| formula | symmetry | functional | result |
|---|---|---|---|
| La3PtCu | P-1 | DFT-r2SCAN | NN Cu–Cu separation 2.53 Å; nearest-neighbour La–Pt distance 2.89 Å |
| Y4Ru3 | I-43m | DFT-r2SCAN | mean Bader basin volume V_Bader of Y 16.5 Å^3; mean Bader basin volume V_Bader of Ru 28.8 Å^3 |
| PdCu4Ga | P-3m1 | DFT-r2SCAN | ħω_p (intraband, unscreened) 7.58 eV; lowest plasmon frequency 13.96 eV; plasmonic figure of merit −ε′/ε″ at 633 nm 1.3; α_s (opaque sample) 24 %; visible light transmission (VLT) through a 10 nm film 41 %; hyperbolic bandwidth 0.00 eV |
| Sr2NiCuN | P4/mmm | DFT-r2SCAN | V_zz at the Sr nucleus -13.8 ×10²¹ V/m²; strontium electric field gradient (EFG) asymmetry parameter 0.24; Sr quadrupolar coupling constant C_Q (absolute value) 102 MHz; highest Sr NQR frequency 16.9 MHz; V_zz at the Ni nucleus -2.28 ×10²¹ V/m²; nickel electric field gradient (EFG) asymmetry parameter 0.00 |
| CuPd2O4 | Fd-3m | r2SCAN+U | ħω_p (intraband, unscreened) 2.29 eV; lowest plasmon frequency 1.05 eV; width of the transparent window on the high-energy side of the plasmon 0.00 eV; α_s (opaque sample) 55 %; visible light transmission (VLT) through a 10 nm film 28 %; mean imaginary part of the interband dielectric function from 800 to 2500 nm 5.3 |
| Gd5CoSb2 | Pnma | r2SCAN+rVV10 | magnitude of the Co spin magnetic moment with spin-orbit coupling 1.31 μ_B; spin contribution to the total magnetic moment with SOC 38.63 μB per formula unit |
| BaAu5In2 | Pnma | DFT-r2SCAN | V/N 22.9 Å3/atom |
| Bi4MgO8 | P-1 | DFT-r2SCAN | Pugh ratio (K/G) 2.04; longitudinal sound velocity 4.18 km s⁻¹; transverse speed of sound 2.28 km s⁻¹; average speed of sound 2.54 km s⁻¹; T_D 305 K; theoretical minimum κ_L 0.79 W m⁻¹ K⁻¹ |
| monoclinic MnSb2S4 | C2/m | r2SCAN+rVV10 | electron effective mass 0.49 m₀ |
| Sc2HfPd3 | Cmmm | DFT-r2SCAN | formation energy from the elements -0.81 eV/atom |
| MgOs2O6 | P42/mnm | DFT-r2SCAN | magnitude of the Os spin magnetic moment with spin-orbit coupling 0.97 μ_B |
| Mg2ZrSn | P4/mmm | DFT-r2SCAN | net spin moment 0.00 μ_B/atom |